At the HSE06 level, BaMgAsCl in P4/nmm, #129 shows a Debye characteristic temperature from elastic data of 242.8 K.
At the PBEsol level, Li3TeH in Pm-3m (remark: without LO-TO splitting) shows a highest Γ-point phonon frequency of 741 cm-1.